According to DFT-r2SCAN, a Ga atom (bonded to 4 O; 3.44 Å from the defect) at interstitial H (charge +1; as a hydroxyl; nearest metals Zn at 2.4 Å, Zn at 2.4 Å, Ga at 2.7 Å, In at 2.9 Å and Zn at 3.4 Å) in amorphous InGaZnO4 of low density (4.75 g/cm³) (remark: not checked against measurements; a learned potential made the glass; without the cell's charged background, about 0.2 eV higher per unit of positive charge; with the core hole its sign may differ) has an initial-state chemical shift of the Ga 1s binding energy from its mean in the defect-free film of 0.00 eV and an initial-state Ga 1s core-level binding energy shift relative to the same atom in the defect-free structure of 0.12 eV.